Crystal; Space group; System; Method; Volume [Å^3/atom]
CdHgZnS3; Imm2; -; GGA-PBE; 24.4
KScNb2O6; P4/mmm; under 20 GPa; MACE-MPA-0 (machine-learned potential); 11.9